orthorhombic SrScAgSSe₂ (space group Cmcm), neutral point defect Se_Ag, 36 atoms per supercell; PBEsol; mean outward shift of the defect site's first shell of neighbours: 0.134 Å; largest shift of a host atom: 1.444 Å
tetragonal AuInSn (space group P4₂/mmc), point defect Al_Sn, substitution level 1/8; r2SCAN; density of states within about 0.4 eV of the Fermi level: 0.337 states/eV per atom
trigonal CsFeS₂O₈ (space group P-3), point defect N_O (2-fold site), with 4.17% nitrogen; r2SCAN (remark: not the ground state); lattice constant a: 4.938 Å; lattice constant c: 8.757 Å; mean distance from the doped site to its nearest neighbour: 1.570 Å; change in volume per atom: 0.232 %
tetragonal Zr₃TiN₄ (space group I4/mmm), (100) face, film 6.7 angstroms in thickness; PBEsol; work function: 2.42 eV
tetragonal Ca₂Ag₅Zn₂ (space group P4/mmm), point defect Cd_Zn, substitution level 1/8; WC; density of states within about 0.4 eV of the Fermi level: 0.385 states/eV per atom
Hf₃SnSe₆Te₂, point defect Br_Te (next to 3 Hf) in a sheet, substitution level 1/6; r2SCAN; lattice constant a: 3.833 Å; lattice constant b: 13.52 Å; height between the outermost atoms: 3.455 Å; mean distance from the doped site to its 3 nearest neighbours: 2.850 Å; change in area per atom: 0.541 %
orthorhombic V₄C₃ (space group Cmmm), neutral point defect Cᵢ, 28 atoms per supercell; r2SCAN; density of states within about 0.4 eV of the Fermi level: 0.521 states/eV per atom
trigonal MgLaCuP₂ (space group P3m1); PBEsol; elastic Debye temperature: 375.0 K